First-principles data

product complex for the gas-phase ligand-exchange reaction SnCl$_2$ + AlH(CH$_3$)$_2$ → SnHCl + Al(CH$_3$)$_2$Cl, singlet spin state
functional: ωB97X-D3(BJ)
aluminum–chlorine distance for the bond that the reaction forms: 2.30 Å
Mayer bond order (MBO) of the Al–Cl bond created during the reaction: 0.62